Calculated properties

Compound  Symmetry  Case  Theory  Remark  Result
hydroxylated α-Al2O3(0001) slab carrying 15.3 bridging OH groups per square nanometre  -  reaction O-H* + GeBr4 → O-GeBr3* + HBr (first ligand exchange), periodic cell with a 1.37 nm² cross section  rev-vdW-DF2//r2SCAN+rVV10  r2SCAN+rVV10 missed its lab check on barriers; a lower path may exist; the saddle covers only part of the step  forward barrier from the adsorbed state 0.63 eV; saddle-point energy relative to the reactant asymptote 0.11 eV; overall E_a (max. rise from any state to a later state, incl. desorption) 0.88 eV
titanium disilicide  Cmcm  B diffusing interstitially, saddle limiting B diffusion in the (010) plane, B kicking out host Si, B near 3 Si and 3 Ti, host Si atoms off their lattice sites  r2SCAN  -  partial charge on boron from Bader analysis -1.84 e; V_Bader(B) 12.0 Å^3
amorphous SiO2 surface model (OH coverage = 4.1 nm⁻²)  -  band of the bend of OH bonded to Si (mixed with the Si-O stretch of OH bonded to Si; the higher in wavenumber of 2 such; one mode per cell) at the reacting site before the step O-H* + O-SiCl3* → (O)2SiCl2* + HCl (earlier: SiCl4 binds at O-H and loses Cl as HCl), lateral cell size 1.5 nm²  r2SCAN+rVV10  such values missed their lab check in r2SCAN+rVV10; one small patch, and a learned potential made the glass  ω_harm 1065 1/cm
the reaction Cu(CF3C(O)CC(CF3)O)(cod)* → Cu(cod)* + CF3C(O)CC(CF3)O* on Al/Cu-terminated η2-CuAl(001) (axes b < c < a)  -  cod: 1,5-cyclooctadiene  rev-vdW-DF2  this method puts whole depositions too far uphill  ΔE_r (each adsorbed species calculated separately) -0.89 eV
Si3H8* → SiH3SiH2SiH2* + H* step on Si-terminated NbSi2(10-12) at a N(CH3)2 precoverage of 3.9 nm⁻²  -  simulation cell of 1.53 nm² in the surface plane  harmonic transition-state theory on RPBE//rev-vdW-DF2  the layer rearranges into a higher form than its reference, and a lower one may exist; an adsorbate has partly split; an adsorbed state may be short-lived; the surface itself rearranges  log10(k_rev/s⁻¹) at 300 °C, per site at unit coverages 8.6
regular Si-N bond in the near-interface region between nitrided SiO2 and the polar faces of 4H-SiC  -  1.6 Å into the amorphous SiO2 from interface 1, the Si face, (0001), of 4H-SiC against nitrided SiO2, total charge 0, reaction: Si-N + H2O → Si-OH + H-N  RPBE + transition-state theory with a kT/h prefactor  one path at one site in one model; may include a change elsewhere in the stack; not checked against measurements  log₁₀ of the forward reaction rate (s⁻¹) including zero-point energy at 125 °C -4.6; log₁₀ of the forward reaction rate (s⁻¹) including zero-point energy at 400 °C 2.8; base-10 logarithm of the reverse rate constant (s⁻¹) including zero-point energy at 125 °C 3.2; base-10 logarithm of the reverse rate constant (s⁻¹) including zero-point energy at 400 °C 7.4
bare (111)-oriented Al  -  band of the symmetric Si-C stretch of CH3 bonded to Si (one mode per cell) at the reacting site after the step SiMe3* → SiMe2* + Me* (earlier: SiMe3(NMe2) dissociates at its bond to NMe2), lateral cell size 1.1 nm²  PBEsol  the product may have lower forms  mean length of the bonds involved in the stretch 1.921 Å
amorphous InGaZnO_x (In/Ga/Zn molar ratio 2/3/1)  -  In atom (bonded to 6 O at 2.09 to 2.30 Å), quenched structure 6, no defects  r2SCAN  such values missed their lab check, which had only other elements; a learned potential made the glass  quadrupole coupling constant C_Q of ¹¹⁵In 119 MHz; electric-field-gradient (EFG) asymmetry η 0.61
non-crystalline Ga-Zn oxide of metal composition Ga:Zn = 5:1  -  O atom (bonded to 1 Ga and 2 Zn; 3.58 Å from the defect) at an O vacancy (charge 0; the missing O was bonded to 3 Ga and 1 Zn; nearest metals Ga at 1.4 Å, Ga at 1.8 Å, Zn at 2.6 Å, Ga at 2.8 Å and Ga at 3.5 Å)  r2SCAN  not checked against measurements; a learned potential made the glass; includes a lasting rearrangement of the glass; with the core hole its sign may differ  O 1s binding energy shift without final-state effects, relative to the O average in the defect-free film -0.37 eV; initial-state contribution to the O 1s binding energy shift, referenced to the same atom with no defect present 0.03 eV
gaseous SnCl(NH2)  -  name: amidochlorotin  binary-encounter-Bethe (BEB) theory on G0W0 levels//ωB97X-D3(BJ)  this method missed its lab check  total electron-impact ionization cross section at the peak 10.8 Å²
amorphous In2O3  -  In atom (bonded to 5 O at 2.12 to 2.18 Å) (the lower in coupling of 2 such), defect-free, quenched sample 7  r2SCAN  such values missed their lab check, which had only other elements; a learned potential made the glass  quadrupole coupling constant C_Q of ¹¹⁵In 247 MHz; electric-field-gradient (EFG) asymmetry η 0.44
reaction Rh(EtCp)(chd)* → Rh(cyclo[CH2CHCHCHCHCH])(EtCp)* + H* on Rh(211) precovered with 7.9 NH per nm²  -  1.78 nm² cell, chd: 1,3-cyclohexadiene  harmonic transition-state theory on r2SCAN+rVV10//rev-vdW-DF2  the same calculation in rev-vdW-DF2 missed its lab check on clean surfaces' barriers; the slab's lower magnetic state isn't used; may be too fast, as any rise to the separated fragments isn't counted  base-10 logarithm of the forward reaction rate constant in s⁻¹ at 200 °C -5.1; base-10 logarithm of the forward reaction rate constant in s⁻¹ at 300 °C -2.0; base-10 logarithm of the forward reaction rate constant in s⁻¹ at 400 °C 0.2; log₁₀ of the reaction probability per gas-surface collision at 300 °C, without blocking by the layer -8.0
lone Os ad-atom on Pd(111)  -  -  PBEsol  functionals disagree on its spin  d(ad–Pd), shortest, most stable site 2.39 Å; height above the topmost atom of the clean surface at the most stable adsorption site 1.66 Å; Bader charge at the lowest-energy site 0.25 e; magnitude of the adatom's Hirshfeld magnetic moment (spin only) at the lowest-energy site 2.40 μ_B; hcp versus fcc hollow energy difference, hcp minus fcc 0.060 eV
wurtzite gallium nitride  P6_3mc  B–B complex (B_Ga–B_Ga), q = +1, point group C1  RPBE at r2SCAN's lattice  further local modes may be missing  average B–N bond length (3 bonds) for the defect B atom closer to its nearest N 1.522 Å; mean bond length d_B–N over 3 bonds of the defect B whose shortest bond to N is the longer of the two 1.623 Å
monoclinic HfO2  P21/c  Sc on Hf's site next to W on Hf's site, charge 0, spin 1/2, about C1 symmetry, nucleus: Sc with 7 O at 2.05 to 2.31 Å, part of the defect, 3.26 Å from the atom with the most spin  HSE06  transition-metal guests' couplings missed their lab check  a_iso(⁴⁵Sc) 9.18 MHz; b(⁴⁵Sc) (where A_∥ = a + 2b) 1.00 MHz
Si(111), with one OH on each top Si atom  -  ordered monolayer of the silanetriol C12H28O3Si (O-H* + R-Si(OH)3 → O-Si(OH)2R* + H2O, R = dodecyl), 3.13 molecules/nm², 2 per cell  BEEF-vdW on rev-vdW-DF2 geometries  not checked against measurements; the silanes aren't cross-linked  average reaction energy per adsorbate (uncoated surface and gas as reference, negative = favourable) -1.27 eV